Simulation summary

r²SCAN+U predicts that Li5VO2F4 in P31m (no spin) has a formation energy of -2.9 eV per atom.
DFT (r2SCAN) predicts that TlCrS2 in R-3m, no. 166 has a formation energy of -0.8 eV per atom.
DFT (r2SCAN) gives Ra2P in Pnma, no. 62 a formation energy of -0.9 eV per atom.
DFT (r2SCAN) predicts that NaCaPd2H4 in P4/mmm has a formation energy of -0.5 eV per atom.